At the PET-OMat-S (machine-learned potential) level, TaNb3W5 (#44) shows a speed of sound (shear waves, polycrystal) of 2.261 km s⁻¹ and a Debye temperature from elastic constants of 294.4 K.
According to HSEsol, a neutral Fe-on-Ti antisite in Ti3FeAl3Si2 (P31m) (27-atom cell) has a spin polarization near the Fermi level of -3.30 % and a highest spin moment of any atom of 2.995 Bohr magnetons.
At the MACE-MPA-0 (machine-learned potential) level, neutral V_{Mo} (site 3 of 5) in TaMo7N8 (#8) (supercell size: 32 atoms, reference: pure elements) (remark: doubtful) shows a formation energy of 0.9 eV.
According to DFT-r2SCAN, neutral V_{Sn} in URuSn (#157) (27 atoms/cell) has a density of electronic states g(E) within roughly 0.4 eV on either side of the Fermi level of 1.036 states/eV per atom, a spin polarization near the Fermi level of 42.17 %, a net spin magnetisation per cell of 16.07 Bohr magnetons and a highest spin moment of any atom of 2.194 Bohr magnetons.
At the PET-OMat-S (machine-learned potential) level, TaIr (P4/mmm) shows an elastic tensor component C44 of 117.7 GPa, a Poisson's ratio from the Hill-averaged bulk and shear moduli of 0.330, a polycrystalline longitudinal sound velocity of 4.529 km s⁻¹, a speed of sound (shear waves, polycrystal) of 2.280 km s⁻¹ and a Debye temperature from elastic constants of 301.2 K.
According to DFT-r2SCAN, Hf4CoAg (P4/mmm) (remark: doubtful) has a Voigt–Reuss–Hill shear modulus of 61.96 GPa, a polycrystalline Young's modulus (Hill) of 159.4 GPa, an elastic tensor component C11 of 227.0 GPa, an elastic tensor component C12 of 55.23 GPa, an elastic tensor component C13 of 98.83 GPa and an elastic tensor component C33 of 161.4 GPa.
According to WC, Ni6Au2Sn7Pb5 (#6) (remark: doubtful: it includes the strain energy of another functional's geometry) has a mixing energy relative to Ni3AuSn6 and Ni3AuPb6 in the R-3m structure of 15.38 meV/atom.
At the vdW-DF2 level, a (010) slab of Ru2Si (~8 Å thick, outermost Ru replaced by W) shows a density of electronic states g(E) within roughly 0.2 eV on either side of the Fermi level of 0.830 states/eV per atom.
According to DFT-r2SCAN, a (11-20) slab of RuCoNi2 (#187) (5.1 Å thick film) has a theoretical bandgap of 0.0 eV.
According to DFT-PBEsol, Mo7WN8 (C2/m) has a mean atomic volume of 10 A^3/atom.
At the DFT-HSE06 level, a (100) slab of CaPtAl (#62) (7.1 Å thick film) (remark: doubtful: it includes the strain energy of another functional's geometry) shows a γ_surf of 1.2 J m-2.
According to DFT-PBEsol, Ir_{Rh} in Rh2CuGe (#225) (site fraction 1/16) has a density of electronic states g(E) within roughly 0.4 eV on either side of the Fermi level of 0.442 states/eV per atom.